Task: estimate the DFT (r2SCAN) result for a neutral Sn vacancy (11-fold site) in Ca2Au3Sn2 (space group C2/m) (42-atom cell, from the pure elements).
Answer: formation energy 2.3 eV

Q: What does r2SCAN+D3(BJ)-ATM give for a neutral S-on-Te antisite defect (next to 4 Cd) in Zn$_{2}$Cd$_{3}$S$_{2}$Te$_{3}$ (space group Cm, no. 8) (30-atom simulation cell, with respect to the elemental phases)?
A: The formation energy is -0.9 eV.

Task: estimate the optB88-vdW result for a neutral Se-on-Pt antisite (site 1 of 3) in Sn2Pt3SSe9 (space group P3m1) (45-atom cell, from the pure elements) (remark: doubtful: it includes the strain energy of another functional's geometry).
Answer: formation energy 1.8 eV

Q: What does hybrid DFT (HSE06) give for a neutral Ca interstitial in SrCaO2 (space group P4/mmm) (32-atom cell, from the pure elements) (remark: doubtful: it includes the strain energy of another functional's geometry)?
A: The formation energy is 6.7 eV.

Q: What does DFT (r2SCAN) give for a neutral Rb monovacancy in Cd$_{2}$Rb$_{2}$OSe$_{2}$ (space group C2/m, no. 12) (28-atom simulation cell, with respect to the elemental phases)?
A: The formation energy is 3.6 eV.

Task: estimate the optB88-vdW result for a neutral Al-on-Nb antisite defect in Al$_{4}$Nb$_{2}$Y (space group I4/mmm, no. 139) (28-atom simulation cell, with respect to the elemental phases) (remark: doubtful: it includes the strain energy of another functional's geometry).
Answer: formation energy 0.4 eV

Q: What does DFT-PBEsol give for a neutral Ge monovacancy (next to 2 Si and 2 Sn) in Sn$_{5}$Ge$_{3}$Si$_{4}$ (space group P1, no. 1) (24-atom simulation cell, with respect to the elemental phases) (remark: doubtful)?
A: The formation energy is 1.0 eV.

Q: What does SevenNet-l3i5 (machine-learned potential) give for a neutral He interstitial in Ta2NbMoB4 (space group Amm2) (24-atom cell, from the pure elements)?
A: The formation energy is 4.7 eV.

Task: estimate the SevenNet-l3i5 (machine-learned potential) result for a neutral In-on-Zn antisite in AgZnIn (space group P3m1) (27-atom cell, from the pure elements).
Answer: formation energy 0.0 eV

Task: estimate the DFT-PBEsol result for neutral interstitial La in Ga$_{3}$InAu$_{4}$La$_{2}$ (space group P$\bar{4}$m2, no. 115) (30-atom simulation cell, with respect to the elemental phases).
Answer: formation energy 2.0 eV

Q: What does MACE-MPA-0 (machine-learned potential) give for a neutral Ca monovacancy (5-fold site) in TaCa$_{5}$N$_{4}$F$_{2}$ (space group Amm2, no. 38) (36-atom simulation cell, with respect to the elemental phases)?
A: The formation energy is -1.0 eV.

Q: What does TM give for a neutral Ti monovacancy (next to 2 Al and 10 Ti) in AlTi$_{7}$ (space group Fm$\bar{3}$m, no. 225) (32-atom cell, Ti-rich growth conditions) (remark: doubtful: it includes the strain energy of another functional's geometry)?
A: The formation energy is 2.5 eV.

Q: What does DFT (r2SCAN) give for a neutral Pt monovacancy in PtMn$_{2}$Cr (space group P4/mmm, no. 123) (32-atom simulation cell, with respect to the elemental phases) (remark: doubtful: the cell may not be fully relaxed)?
A: The formation energy is 3.1 eV.

Q: What does DFT-PBEsol give for a neutral Zr-on-Hf antisite defect (next to 6 N) in Zr$_{3}$Hf$_{2}$C$_{2}$N$_{3}$ (space group Cm, no. 8) (30-atom simulation cell, with respect to the elemental phases)?
A: The formation energy is -0.1 eV.

Q: What does MS0 give for a neutral Si monovacancy in Ni$_{4}$LaSi (space group Cmmm, no. 65) (36-atom simulation cell, with respect to the elemental phases) (remark: doubtful: it includes the strain energy of another functional's geometry)?
A: The formation energy is 3.1 eV.

Q: What does DFT-PBEsol give for a neutral Sc monovacancy (site 2 of 2) in AlSc$_{4}$YN$_{6}$ (space group C2/m, no. 12) (36-atom simulation cell, with respect to the elemental phases) (remark: doubtful)?
A: The formation energy is 9.3 eV.

Q: What does DFT (r2SCAN) give for neutral Cu at an interstitial site in sodium peroxide (space group P6$_{3}$/mmc, no. 194) (32-atom cell, O-rich growth conditions)?
A: The formation energy is 1.8 eV.

Q: What does TM give for a neutral In monovacancy in In$_{2}$ZnMg$_{6}$ (space group P$\bar{6}$2m, no. 189) (27-atom simulation cell, with respect to the elemental phases) (remark: doubtful: it includes the strain energy of another functional's geometry)?
A: The formation energy is 1.3 eV.

Q: What does DFT-PBEsol give for a neutral As monovacancy (next to 3 Al and 1 In) in Al$_{3}$InP$_{2}$As$_{2}$ (space group P3m1, no. 156) (72-atom simulation cell, with respect to the elemental phases) (remark: doubtful)?
A: The formation energy is 3.6 eV.

Task: estimate the DFT-PBEsol result for a neutral As monovacancy in Al$_{2}$AsSb (space group Pmc2$_{1}$, no. 26) (64-atom simulation cell, with respect to the elemental phases).
Answer: formation energy 3.5 eV

Task: estimate the DFT (r2SCAN) result for a neutral Sn monovacancy (site 1 of 3) in Sn$_{4}$AgPt$_{3}$La$_{2}$ (space group P$\bar{4}$m2, no. 115) (30-atom simulation cell, with respect to the elemental phases).
Answer: formation energy 2.1 eV

Task: estimate the DFT (r2SCAN) result for a neutral Hf monovacancy in a sheet of TiHf$_{2}$Se$_{2}$Te$_{4}$ (27-atom simulation cell, with respect to the elemental phases).
Answer: formation energy 5.4 eV

Task: estimate the hybrid DFT (HSE06) result for neutral interstitial Ca in Al$_{2}$PdPtCa (space group P4/nmm, no. 129) (30-atom simulation cell, with respect to the elemental phases) (remark: doubtful: it includes the strain energy of another functional's geometry).
Answer: formation energy 3.0 eV

Task: estimate the rev-vdW-DF2 result for neutral Li at an interstitial site in Al$_{3}$GaIn$_{3}$P$_{7}$ (space group Imm2, no. 44) (28-atom simulation cell, with respect to the elemental phases) (remark: doubtful: it includes the strain energy of another functional's geometry).
Answer: formation energy 0.6 eV